Calculated properties

the Ga2VO4 (101) surface (Imma) (top layer half a plane of V, then Ga) was studied in DFT-r2SCAN, where its tensile surface stress averaged over directions equals 2.4 N/m. Within DFT-r2SCAN, a neutral vacant Mo site in MoFe4Al3 (P4/mmm) (Mo-rich limit) (remark: ends as Fe on Mo's site beside a vacancy of Fe) is found to have a unrelaxed formation energy of 2.74 eV and a change of net moment of 0.6 μB.